Q: What does PET-OMat-S (machine-learned potential) give for orthorhombic PtAl3 (Cmmm)?
A: The enthalpy of formation is -0.5 eV/atom.

Q: What does GGA-PBE give for orthorhombic SnHfS4 (Cmmm) (remark: doubtful: it includes the strain energy of another functional's geometry)?
A: The enthalpy of formation is -0.8 eV/atom.

Q: What does PW91 give for trigonal SrCdAlSi2 (P3m1) (remark: doubtful: it includes the strain energy of another functional's geometry)?
A: The enthalpy of formation is -0.2 eV/atom.

Q: What does GGA-PBE give for tetragonal V3AgZn8 (P4/mmm) (remark: doubtful)?
A: The enthalpy of formation is 0.0 eV/atom.

Task: estimate the DFT-LDA result for hexagonal PbC11 (P-6m2) (remark: doubtful: it includes the strain energy of another functional's geometry).
Answer: enthalpy of formation 2.4 eV/atom

Q: What does GGA-PBEsol give for trigonal In6PAs5 (P3m1)?
A: The enthalpy of formation is -0.2 eV/atom.

Q: What does PET-OMat-S (machine-learned potential) give for trigonal Ge2Y2Te5 (P-3m1) (remark: doubtful: it includes the strain energy of another functional's geometry)?
A: The enthalpy of formation is -0.8 eV/atom.

Q: What does DFT-LDA give for tetragonal Sr2ZrRuO6 (P4/mmm) (remark: not the ground state; doubtful: it includes the strain energy of another functional's geometry)?
A: The enthalpy of formation is -3.0 eV/atom.

Q: What does AM05 give for cubic Sr2TiSnO6 (Fm-3m)?
A: The enthalpy of formation is -2.7 eV/atom.

Task: estimate the PBE+U result for tetragonal GdAgMnO4 (P4/nmm).
Answer: enthalpy of formation -2.1 eV/atom

Q: What does GGA-PBEsol give for Ag3CuCo2Sn2 (Amm2)?
A: The enthalpy of formation is 0.2 eV/atom.

Task: estimate the DFT-LDA result for hexagonal Co2PtNiAs2 (P-62m) (remark: doubtful: it includes the strain energy of another functional's geometry).
Answer: enthalpy of formation 0.0 eV/atom